According to PET-OMat-S (machine-learned potential), Y₃ScIr₄ in P4/mmm has an E_form of -0.84 eV/atom.
According to MACE-MPA-0 (machine-learned potential), Y₂RuNi in P4/mmm has an E_form of -0.38 eV/atom.
At the DFT-r2SCAN level, Sr₃CaRu₄P₄ in I4mm shows an E_form of -0.95 eV/atom.
At the DFT (LDA) level, BaRu in P6₃/mmc shows an E_form of 0.47 eV/atom.
At the DFT-PBEsol level, AlVPd₂ in P4/mmm shows an E_form of -0.52 eV/atom.
At the optB88-vdW level, Au₂Te₂Se in C2/m shows an E_form of -0.01 eV/atom.
At the RPA@r2SCAN level, Ta₂W in I4/mmm shows an E_form of -0.06 eV/atom.
According to DFT-HSE06, Ir₂B₃ in P6₃/mmc (remark: doubtful: it includes the strain energy of another functional's geometry) has an E_form of -0.18 eV/atom.
According to r2SCAN+D4, BiGaO3 in Cm has an E_form of -1.73 eV/atom.
According to SevenNet-0 (machine-learned potential), In₂CO in I4̄2d has an E_form of -0.15 eV/atom.
According to AM05, Cd₅S₂Se₂Te in R3m (remark: doubtful: it includes the strain energy of another functional's geometry) has an E_form of -0.52 eV/atom.
At the DFT-r2SCAN level, La2Zn2AsSbO2 in P4mm shows an E_form of -2.01 eV/atom.
According to DFT-r2SCAN, WNb5C6 in P-6m2 has an E_form of -0.24 eV/atom.
According to DFT (LDA), BaRhCu₂ in R3̄m has an E_form of -0.04 eV/atom.
According to DFT-HSE06, MoPd₂ in Cmcm (remark: doubtful: it includes the strain energy of another functional's geometry) has an E_form of -0.11 eV/atom.
According to DFT-PBEsol, Rb2TlCO3F in P21/m has an E_form of -1.77 eV/atom.